corundum (Al$_2$O$_3$), molybdenum on the aluminum site, charge +2, spin 1/2, about C1 symmetry, nucleus: Al with 6 O at 1.84 to 1.96 Å, 3.32 Å from the atom with the most spin; HSE (remark: the isotropic part lacks core polarization); smallest-magnitude principal value of the ²⁷Al hyperfine tensor: 13.8 MHz; aluminum-27 A-tensor principal value ranked second by magnitude: 14.1 MHz; principal ²⁷Al hyperfine coupling of largest magnitude: 18.7 MHz
wurtzite AlN [P63mc], B on Al's site next to Zr on Al's site, charge -1, spin 1, about Cs symmetry, nucleus: Al with 4 N at 1.83 to 1.92 Å, 3.45 Å from the atom with the most spin, mean of 2 alike; HSE (remark: sensitive to the k-mesh; the isotropic part lacks core polarization); smallest-magnitude principal value of the ²⁷Al hyperfine tensor: 9.75 MHz; aluminum-27 A-tensor principal value ranked second by magnitude: 10.3 MHz; principal ²⁷Al hyperfine coupling of largest magnitude: 11.9 MHz